Calculated properties

RuCu<sub>5</sub> (Pm, #6) | r2SCAN | cell volume per atom: 12 Å^3/atom